{"formula": "Al2PAs", "sg": "R3m", "xc": "r2SCAN", "volume [Å³ per atom]": 21.7}
{"formula": "HfZrC2", "sg": "R-3m", "case": "+2% biaxial strain in the (0001) plane", "xc": "PET-MAD-S 1.6 (machine-learned potential)", "volume [Å³ per atom]": 13.2}